DFT results

At the HISS level, the As vacancy (VAs) in c-boron arsenide (overall spin moment 0 μB when the defect charge is +1, 1 μB when it is 0) (remark: the same atoms are lower as another defect) shows a configuration coordinate displacement ΔQ for the +1/0 transition of 0.82 amu^½ Å and a maximum atomic displacement between charge states +1 and 0 of 0.05 Å.

At the transition-state theory on r²SCAN+rVV10 level, an isolated Au adatom on the bare GaAs(110) surface (remark: this method missed its lab check on barriers; only a scale, as the barrier is under 3 kT) shows a per-path rate constant for hopping in the lowest-barrier direction at 400 °C of 1.1e+11 s⁻¹.